First-principles data

Calculations on NaLiTa2O6 (R32, No. 155) with DFT-PBE yield a hole mass (harmonic mean over directions) of 2.333 m_e. With DFT-r2SCAN, we obtain for BeCdHgSe3 (P3m1, No. 156) a hole mass (harmonic mean over directions) of 0.203 m_e, a shear modulus (Hill average) of 17.22 GPa, a Young's modulus (Hill average) of 46.77 GPa, an elastic constant C11 of 71.51 GPa and an elastic constant C12 of 39.00 GPa. With DFT (LDA), we obtain for Ga5P2As3 (Imm2, No. 44) a hole mass (harmonic mean over directions) of 0.127 m_e. With DFT-r2SCAN, we obtain for Na3WN3 (Cc, No. 9) (+1.5% biaxial strain in (010), no Poisson relaxation) (remark: doubtful) a hole mass (harmonic mean over directions) of 3.200 m_e. With MS2, we obtain for gallium(III) phosphate (I-4, No. 82) (remark: doubtful) a hole mass (harmonic mean over directions) of 4.763 m_e. With SCAN, we obtain for Sr3ZrSn2O9 (Cmmm, No. 65) a hole mass (harmonic mean over directions) of 1.160 m_e. Calculations on MgCu2TiTe4 (I-4, No. 82) with DFT-PBE (remark: doubtful) yield a hole mass (harmonic mean over directions) of 0.839 m_e. Calculations on K2TaNbO6 (Pmm2, No. 25) (strained +1.2% in shear between [001] and [100]) with DFT-PBE (remark: doubtful: the cells may differ in a second way, such as a distortion that only some of them made, so their differences needn't come from the stated change) yield a hole mass (harmonic mean over directions) of 1.545 m_e, an energy relative to the unstrained cell of -0.306 meV/atom and a shear stress of 0.852 GPa. With LAK, we obtain for rutile HfO2 (P42/mnm) a hole mass (harmonic mean over directions) of 1.969 m_e. Calculations on Ga2SeS (P3m1, No. 156) (under uniaxial strain of +1% in the [11-20] direction) with PBE+D3(BJ) yield a hole mass (harmonic mean over directions) of 0.281 m_e, an energy relative to the unstrained cell of 0.559 meV/atom and a uniaxial stress, positive in tension of 0.880 GPa. Calculations on MgZnSn2O6 (R3, No. 146) with PBE+D3(BJ) yield a hole mass (harmonic mean over directions) of 2.104 m_e. With DFT-PBEsol, we obtain for O3-sodium cobalt oxide (R-3m, No. 166) (under uniaxial strain of +3% in the [1-100] direction) (remark: doubtful) a hole mass (harmonic mean over directions) of 4.934 m_e.